First-principles data

r2SCAN meta-GGA predicts that CsAlW2O8 in No. 63 has a G-modulus of 30 GPa and an E of 79 GPa. r2SCAN meta-GGA predicts that CaLa3Hf2Ru2O12 in No. 1 has a G-modulus of 64 GPa and an E of 173 GPa. r2SCAN meta-GGA predicts that CsSc3Zr4N8 in No. 156 has a G-modulus of 108 GPa and an E of 270 GPa. r2SCAN meta-GGA gives MgSeO4 in No. 63 a G-modulus of 47 GPa and an E of 115 GPa. r2SCAN+rVV10 predicts that Bi2Ni(TeO6)(SeO4)2 in No. 163 has a G-modulus of 24 GPa and an E of 63 GPa. r2SCAN meta-GGA gives Th4Os3 in I-43d a G-modulus of 21.4 GPa and an E of 60.1 GPa. r2SCAN meta-GGA predicts that CsBaSr2Mg7Al9N16 in No. 1 has a G-modulus of 87 GPa and an E of 212 GPa. r2SCAN+rVV10 predicts that Cs8PdI6 in Fm-3m has a G-modulus of 4 GPa and an E of 10 GPa. r2SCAN meta-GGA gives CsLa2Te3 in P-3m1 a G-modulus of 18 GPa and an E of 45 GPa. r2SCAN meta-GGA predicts that Y8ThC2N4F6 in No. 12 has a G-modulus of 80 GPa and an E of 199 GPa. r2SCAN meta-GGA gives Zn3Al2S6 in No. 5 a G-modulus of 33 GPa and an E of 83 GPa. r2SCAN meta-GGA predicts that Hf5Os6Ga2 in I4/mmm has a G-modulus of 134 GPa and an E of 336 GPa. r2SCAN meta-GGA gives Gd8MnTa7O32 in No. 5 a G-modulus of 68 GPa and an E of 179 GPa. r2SCAN meta-GGA predicts that Fe4GaAl3 in No. 47 has a G-modulus of 80 GPa and an E of 202 GPa. r2SCAN meta-GGA gives KNa2LaPd6B2 in R-3m a G-modulus of 11 GPa and an E of 29 GPa. r2SCAN meta-GGA predicts that Rb3Ga13As10 in No. 200 has a G-modulus of 34 GPa and an E of 84 GPa. r2SCAN meta-GGA gives CaGe38TcTe8Se32 in No. 1 a G-modulus of 13 GPa and an E of 29 GPa. r2SCAN meta-GGA gives Ca7Ta8O27 in No. 160 a G-modulus of 96 GPa and an E of 238 GPa. r2SCAN+rVV10 predicts that AgBi2Te4 in No. 166 has a G-modulus of 9 GPa and an E of 24 GPa. r2SCAN meta-GGA predicts that MgTa2O6 in No. 60 has a G-modulus of 86 GPa and an E of 222 GPa. r2SCAN meta-GGA gives In6IrO12 in No. 148 a G-modulus of 63 GPa and an E of 169 GPa. DFT (PBEsol) gives VO(OH) in No. 87 a G-modulus of 39 GPa and an E of 103 GPa. r2SCAN meta-GGA gives Zr3C2As2 in No. 164 a G-modulus of 86.8 GPa and an E of 220 GPa. r2SCAN meta-GGA predicts that Cs2Ba4Sc20Hf2Ge6N17 in I4/mmm has a G-modulus of 43 GPa and an E of 101 GPa. r2SCAN+rVV10 predicts that CsTaWN4 in No. 166 has a G-modulus of 23 GPa and an E of 61 GPa. r2SCAN+rVV10 gives PbSnP4N8 in No. 8 a G-modulus of 63 GPa and an E of 153 GPa. r2SCAN meta-GGA gives Zr16AsO31 in No. 1 a G-modulus of 64 GPa and an E of 171 GPa. r2SCAN meta-GGA predicts that Mg14CdPb in No. 164 has a G-modulus of 17 GPa and an E of 46 GPa. r2SCAN meta-GGA predicts that Fe9Al in P4/mmm has a G-modulus of 66 GPa and an E of 174 GPa. r2SCAN meta-GGA predicts that LaYTi2S6 in No. 11 has a G-modulus of 39 GPa and an E of 101 GPa. r2SCAN meta-GGA gives PN2H in No. 19 a G-modulus of 62 GPa and an E of 143 GPa. r2SCAN meta-GGA gives BaIrAs2 in C2/m a G-modulus of 30 GPa and an E of 79 GPa.